First-principles data

- rhombohedral Co4Ir3 in #166: r2SCAN meta-GGA elongation ratio of the Wulff shape 1, flatness of the Wulff construction 1.08, area-averaged γ of the equilibrium crystal shape (ECS) 2.222 J m⁻², nanoparticle formation energy (size 5 nm) 0.287 eV/atom
- orthorhombic Ta13Sn3 in #38: r2SCAN meta-GGA elongation ratio of the Wulff shape 1.09, flatness of the Wulff construction 1.055, percentage area of the main crystallographic form in the equilibrium habit 37 %, area-averaged γ of the equilibrium crystal shape (ECS) 2.02 J m⁻², nanoparticle formation energy (size 5 nm) 0.304 eV/atom, ECS sphericity 0.93
- 2H-CuFeO2: r2SCAN+U elongation ratio of the Wulff shape 1.904, flatness of the Wulff construction 1, percentage area of the main crystallographic form in the equilibrium habit 65 %, area-averaged γ of the equilibrium crystal shape (ECS) 1.01 J m⁻², nanoparticle formation energy (size 5 nm) -1.175 eV/atom, ECS sphericity 0.88
- monoclinic Ti8Mo2Ir in #12: r2SCAN meta-GGA elongation ratio of the Wulff shape 1.03, flatness of the Wulff construction 1.01, percentage area of the main crystallographic form in the equilibrium habit 20 %, area-averaged γ of the equilibrium crystal shape (ECS) 2.21 J m⁻², nanoparticle formation energy (size 5 nm) 0.020 eV/atom, ECS sphericity 0.96
- tetragonal ordered Cd0.5Zn0.5Se in #122: r2SCAN+rVV10 elongation ratio of the Wulff shape 1, flatness of the Wulff construction 1, percentage area of the main crystallographic form in the equilibrium habit 65 %, area-averaged γ of the equilibrium crystal shape (ECS) 0.513 J m⁻², nanoparticle formation energy (size 5 nm) -0.667 eV/atom, ECS sphericity 0.91
- LiAg2Al in Fm-3m: r2SCAN+rVV10 elongation ratio of the Wulff shape 1, flatness of the Wulff construction 1, area-averaged γ of the equilibrium crystal shape (ECS) 1.21 J m⁻², nanoparticle formation energy (size 5 nm) -0.062 eV/atom, ECS sphericity 0.97
- hexagonal NdVGe3 in #194: r2SCAN meta-GGA elongation ratio of the Wulff shape 1.01, flatness of the Wulff construction 1, percentage area of the main crystallographic form in the equilibrium habit 33 %, area-averaged γ of the equilibrium crystal shape (ECS) 1.21 J m⁻², nanoparticle formation energy (size 5 nm) -0.395 eV/atom, ECS sphericity 0.96
- orthorhombic VRhP in #62: r2SCAN meta-GGA elongation ratio of the Wulff shape 1.03, flatness of the Wulff construction 1.04, percentage area of the main crystallographic form in the equilibrium habit 44 %, area-averaged γ of the equilibrium crystal shape (ECS) 1.907 J m⁻², nanoparticle formation energy (size 5 nm) -0.707 eV/atom, ECS sphericity 0.93